First-principles data

Calculations on a Si vacancy near the interface of SiO2 on 4H-SiC(11-20) (4H-SiC region, 3.8 Å from interface no. 2, 4 C in the site's first coordination shell) with HISS (remark: one site in one model; shallow levels aren't counted; the defect moves or rebonds away from this site) yield a most stable defect charge state at the valence-band edge of 4H-SiC of 2 e and a defect charge state with the Fermi level at the conduction band edge of 4H-SiC of -3 e.